Calculated properties

OFR2 gives Sc2O in I41/amd a cell volume per atom of 15 Å^3/atom.

In the lab, ZnSiN2 (Pna21) shows a refractive index of 2.18 (film, at 676.4 nm, in the basal plane, TM guided mode, assumed to be n_y). HSE06 gives wurtzite-derived ZnSiN2 a threshold energy for strong absorption (10 per micrometer) of 6.210 eV, a R at 589 nm of 12.31 %, a refractive index at 589 nm of 2.081, an absorption index k at 589 nm of 0.000, a refractive index at 193 nm of 2.703 and an absorption index k at 193 nm of 0.207.

PBEsol gives Zr3Ir2Si4 in C2/m a near-Fermi-level density of states (DOS, window half-width ≈ 0.2 eV) of 0.431 states/eV per atom.

PBEsol predicts that lithium iridium silver oxide (LiIr2AgO6) in R3, rhombohedral (+1% axial strain in the [11-20] direction) has a lattice parameter a of 5.289 Å, a c lattice constant of 13.01 Å, a mass density of 9.347 g/cc, a mean distance to the closest neighbouring atom of 1.983 Å, a minimum first-shell distance around O of 1.963 Å and a longest O bond length in the first coordination shell of 2.103 Å.

CAM-B3LYP+SOC predicts that RbLuTe2 in P63/mmc (remark: without LO-TO splitting) has a top zone-centre optical mode of 160 cm-1.

PET-MAD-S 1.6 (machine-learned potential) gives zirconium germanide (ZrGe3) in Cmcm, orthorhombic a G_Hill of 62.11 GPa, a polycrystalline Young's modulus (Hill) of 154.9 GPa, a VRH Poisson's ratio of 0.247, a longitudinal wave velocity of the polycrystalline aggregate of 5.144 km/s, a S-wave velocity of the polycrystalline material of 2.982 km/s and a θD from elastic constants of 373.4 K.

r2SCAN predicts that FeCo2Ga in Fm-3m (at 1.5 GPa) has a near-Fermi-level density of states (DOS, window half-width ≈ 0.2 eV) of 0.368 states/eV per atom, a ⟨vF⟩ of 5.161 10⁵ m/s, a spin polarization near the Fermi level of -0.45 % and a maximum site-projected spin moment of 2.908 μB.

SevenNet-l3i5 (machine-learned potential) predicts that lead tin titanium oxide (Pb2SnTiO6) in Fm-3m, cubic has a cell volume per atom of 13 Å^3/atom.

optB86b-vdW gives rubidium cobalt fluoride (RbCoF3) in P4/mmm, tetragonal a cell volume per atom of 14 Å^3/atom.

HSE06 predicts that Cs2NaScCl6 double perovskite (ε_biax = +2% in the (001) plane) (remark: doubtful) has a hole eff. mass (directional harmonic avg.) of 1.869 m_e.

PBEsol gives SrCa3Rh2Ag2N2 in Fmmm an E_f of -0.6 eV/atom.

PET-MAD-S 1.6 (machine-learned potential) gives SnGeCSi5 in P222, orthorhombic (-1.5% axial strain in the [001] direction) an E_strain of 1.386 meV atom⁻¹ and a uniaxial stress (+ tensile, − compressive) of -1.509 GPa.